Relaxed structures from a DFT study of the step SiH2Cl2(g) → SiH2Cl* + Cl* (at two neighbouring top atoms (bare Si and bare Si)) on otherwise H-covered Si(111)

They can include metastable forms, forms that only their symmetry keeps from distorting, and reference structures, such as a clean host or a free molecule. Many lattices were held, and may come from another functional. Learned potentials proposed many of the starting structures, and made any amorphous part.

A slab (2 Cl, 18 H and 73 Si atoms), relaxed in r2SCAN+rVV10 with the first 27 atoms held:
93
Lattice="11.5311 0 0 -5.7655 9.9862 0 0 0 25" pbc="T T F"
H 0 0 4.75
H 3.844 0 4.75
H 7.687 0 4.75
H -1.922 3.329 4.75
H 1.922 3.329 4.75
H 5.765 3.329 4.75
H -3.844 6.657 4.75
H 0 6.657 4.75
H 3.844 6.657 4.75
Si 0 0 6.24
Si 3.844 0 6.24
Si 7.687 0 6.24
Si -1.922 3.329 6.24
Si 1.922 3.329 6.24
Si 5.765 3.329 6.24
Si -3.844 6.657 6.24
Si 0 6.657 6.24
Si 3.844 6.657 6.24
Si 0 2.219 7.025
Si 3.844 2.219 7.025
Si 7.687 2.219 7.025
Si -1.922 5.548 7.025
Si 1.922 5.548 7.025
Si 5.766 5.548 7.025
Si -3.844 8.877 7.025
Si 0 8.877 7.025
Si 3.844 8.877 7.025
Si 0 2.22 9.375
Si 3.844 2.219 9.373
Si 7.687 2.219 9.373
Si -1.921 5.548 9.374
Si 1.922 5.548 9.374
Si 5.766 5.548 9.372
Si -3.841 8.876 9.374
Si 0 8.876 9.374
Si 3.842 8.876 9.374
Si 1.923 1.109 10.156
Si 5.766 1.109 10.158
Si 9.609 1.109 10.156
Si 0.001 4.44 10.161
Si 3.844 4.438 10.156
Si 7.687 4.438 10.156
Si -1.919 7.765 10.163
Si 1.92 7.766 10.162
Si 5.766 7.768 10.153
Si 1.926 1.108 12.507
Si 5.766 1.108 12.509
Si 9.608 1.108 12.506
Si 0.001 4.442 12.514
Si 3.847 4.44 12.507
Si 7.686 4.439 12.507
Si -1.917 7.763 12.517
Si 1.919 7.765 12.516
Si 5.768 7.768 12.502
Si 0.002 0.001 13.285
Si -1.922 3.327 13.286
Si 1.925 3.329 13.288
Si 5.767 3.327 13.295
Si -3.844 6.657 13.291
Si 0.002 6.655 13.321
Si 3.847 6.659 13.288
Si -1.92 9.983 13.296
Si 1.922 9.985 13.296
Si 7.687 0 15.646
Si 1.934 3.333 15.639
Si 5.766 3.326 15.646
Si 9.599 3.333 15.636
Si 3.843 6.657 15.636
Si 7.685 6.658 15.639
Si -1.92 9.982 15.646
Si 5.768 9.975 15.636
Si -0.002 6.655 15.683
Si 0 2.221 16.364
Si 3.847 2.213 16.411
Si 7.688 2.216 16.412
Si -1.935 5.543 16.42
Si 1.931 5.545 16.43
Si 5.764 5.547 16.402
Si -3.841 8.874 16.41
Si 0.002 8.882 16.423
Si 3.843 8.877 16.407
H 3.852 2.212 17.904
H 7.69 2.221 17.906
H -1.988 5.521 17.909
H 5.759 5.547 17.899
H -3.846 8.869 17.904
H 0.005 8.907 17.916
H 3.852 8.887 17.9
Cl 0.008 2.238 18.452
Si 2.163 5.587 18.771
H 3.123 6.652 19.15
H 2.652 4.289 19.29
Cl 0.382 6.022 19.712

A slab (2 Cl, 18 H and 73 Si atoms), relaxed in rev-vdW-DF2 with the first 27 atoms held:
93
Lattice="11.5311 0 0 -5.7655 9.9862 0 0 0 25" pbc="T T F"
H 0 0 4.75
H 3.844 0 4.75
H 7.687 0 4.75
H -1.922 3.329 4.75
H 1.922 3.329 4.75
H 5.765 3.329 4.75
H -3.844 6.657 4.75
H 0 6.657 4.75
H 3.844 6.657 4.75
Si 0 0 6.24
Si 3.844 0 6.24
Si 7.687 0 6.24
Si -1.922 3.329 6.24
Si 1.922 3.329 6.24
Si 5.765 3.329 6.24
Si -3.844 6.657 6.24
Si 0 6.657 6.24
Si 3.844 6.657 6.24
Si 0 2.219 7.025
Si 3.844 2.219 7.025
Si 7.687 2.219 7.025
Si -1.922 5.548 7.025
Si 1.922 5.548 7.025
Si 5.766 5.548 7.025
Si -3.844 8.877 7.025
Si 0 8.877 7.025
Si 3.844 8.877 7.025
Si 0 2.22 9.383
Si 3.845 2.219 9.381
Si 7.687 2.219 9.381
Si -1.921 5.548 9.382
Si 1.922 5.548 9.382
Si 5.766 5.548 9.38
Si -3.841 8.876 9.381
Si 0 8.876 9.382
Si 3.842 8.876 9.382
Si 1.924 1.109 10.173
Si 5.766 1.109 10.176
Si 9.61 1.109 10.173
Si 0.001 4.44 10.179
Si 3.845 4.438 10.174
Si 7.688 4.438 10.174
Si -1.919 7.765 10.18
Si 1.92 7.766 10.179
Si 5.767 7.768 10.169
Si 1.926 1.108 12.533
Si 5.766 1.108 12.537
Si 9.608 1.107 12.532
Si 0.001 4.442 12.541
Si 3.848 4.439 12.533
Si 7.685 4.439 12.533
Si -1.917 7.764 12.542
Si 1.919 7.765 12.542
Si 5.768 7.767 12.526
Si 0.002 0 13.319
Si -1.921 3.327 13.321
Si 1.925 3.327 13.322
Si 5.767 3.327 13.332
Si -3.844 6.658 13.326
Si 3.848 6.659 13.322
Si -1.919 9.983 13.333
Si 1.922 9.985 13.333
Si 0.002 6.655 13.357
Si 7.687 -0.001 15.691
Si 1.936 3.332 15.683
Si 5.767 3.327 15.692
Si 9.597 3.333 15.68
Si -0.003 6.656 15.726
Si 3.844 6.658 15.677
Si 7.686 6.658 15.683
Si -1.92 9.982 15.692
Si 5.769 9.971 15.678
Si 0 2.218 16.408
Si 3.849 2.212 16.467
Si 7.688 2.215 16.468
Si -1.936 5.543 16.474
Si 1.931 5.545 16.479
Si 5.764 5.548 16.457
Si -3.84 8.873 16.467
Si 0.003 8.882 16.479
Si 3.843 8.876 16.462
H 3.854 2.212 17.974
H 7.69 2.221 17.976
H -1.99 5.522 17.976
H 5.759 5.55 17.966
H -3.847 8.867 17.974
H 0.006 8.906 17.986
H 3.854 8.885 17.968
Cl 0.004 2.229 18.514
Si 2.171 5.589 18.83
H 3.138 6.664 19.214
H 2.654 4.278 19.358
Cl 0.371 6.04 19.767

A slab (2 Cl, 18 H and 73 Si atoms), relaxed in PBEsol with the first 27 atoms held:
93
Lattice="11.5311 0 0 -5.7655 9.9862 0 0 0 25" pbc="T T F"
H 0 0 4.75
H 3.844 0 4.75
H 7.687 0 4.75
H -1.922 3.329 4.75
H 1.922 3.329 4.75
H 5.765 3.329 4.75
H -3.844 6.657 4.75
H 0 6.657 4.75
H 3.844 6.657 4.75
Si 0 0 6.24
Si 3.844 0 6.24
Si 7.687 0 6.24
Si -1.922 3.329 6.24
Si 1.922 3.329 6.24
Si 5.765 3.329 6.24
Si -3.844 6.657 6.24
Si 0 6.657 6.24
Si 3.844 6.657 6.24
Si 0 2.219 7.025
Si 3.844 2.219 7.025
Si 7.687 2.219 7.025
Si -1.922 5.548 7.025
Si 1.922 5.548 7.025
Si 5.766 5.548 7.025
Si -3.844 8.877 7.025
Si 0 8.877 7.025
Si 3.844 8.877 7.025
Si 0 2.22 9.374
Si 3.844 2.219 9.372
Si 7.687 2.219 9.373
Si -1.921 5.548 9.373
Si 1.921 5.548 9.373
Si 5.766 5.548 9.372
Si -3.841 8.876 9.374
Si 0 8.876 9.373
Si 3.842 8.876 9.373
Si 1.923 1.109 10.157
Si 5.766 1.109 10.158
Si 9.609 1.109 10.156
Si 0.001 4.439 10.161
Si 3.844 4.438 10.156
Si 7.688 4.438 10.157
Si -1.919 7.765 10.163
Si 1.92 7.766 10.162
Si 5.767 7.768 10.154
Si 1.925 1.108 12.509
Si 5.766 1.108 12.51
Si 9.608 1.107 12.508
Si 0.001 4.441 12.515
Si 3.847 4.439 12.508
Si 7.686 4.438 12.508
Si -1.917 7.763 12.518
Si 1.919 7.764 12.516
Si 5.768 7.767 12.504
Si 0.002 0.001 13.288
Si -1.921 3.327 13.289
Si 1.924 3.328 13.29
Si 5.767 3.326 13.296
Si -3.844 6.657 13.294
Si 0.003 6.654 13.321
Si 3.847 6.658 13.289
Si -1.92 9.983 13.298
Si 1.922 9.984 13.297
Si 1.933 3.332 15.643
Si 5.767 3.326 15.647
Si 9.599 3.333 15.64
Si 3.841 6.655 15.637
Si 7.686 6.656 15.643
Si -1.921 9.983 15.649
Si 1.921 9.985 15.647
Si 5.766 9.973 15.64
Si -0.004 6.656 15.68
Si 0 2.218 16.371
Si 3.848 2.214 16.413
Si 7.687 2.215 16.413
Si -1.932 5.543 16.423
Si 1.927 5.545 16.432
Si 5.763 5.546 16.404
Si -3.841 8.873 16.413
Si 0.002 8.881 16.423
Si 3.841 8.873 16.409
H 3.851 2.218 17.921
H 7.688 2.22 17.92
H -1.97 5.526 17.927
H 5.756 5.547 17.913
H -3.846 8.868 17.92
H 0.005 8.899 17.93
H 3.848 8.877 17.916
Cl 0.01 2.23 18.462
Si 2.165 5.593 18.773
H 3.145 6.664 19.148
H 2.647 4.278 19.3
Cl 0.389 6.05 19.726
